DFT results

When MgCu2SnOSe3 [Cm] is calculated with LDA+U (remark: doubtful: the gap is so narrow that the bands may be crossed or inverted), the calculated bandgap energy is 0.07 eV.
When Mg₂Sc₂S₂Se₃ [P3̄m1] is calculated with DD-RSH-CAM, the calculated bandgap energy is 2.73 eV.
We ran PBEsol on YRh2Al2 [Fmmm] and found that its calculated bandgap energy is 0.00 eV.
We ran HISS on Y₂AsN [P4/mmm] and found that its calculated bandgap energy is 0.00 eV.
When MgLa2SiO6 [R-3] is calculated with SCAN0, the calculated bandgap energy is 6.55 eV.
When BaPdP [P6₃/mmc] (on the lattice of BaCuP) is calculated with HSE06, the calculated bandgap energy is 0.00 eV.
We ran HSE06 on InAl4P3As2 [Imm2] and found that its calculated bandgap energy is 2.17 eV.
As measured, unstrained HfN (Fm-3m) has a band gap of 0 eV (a metal, no gap). We ran r²SCAN on delta-hafnium nitride (+1.8% shear strain between [001] and [110]) and found that its calculated bandgap energy is 0.00 eV.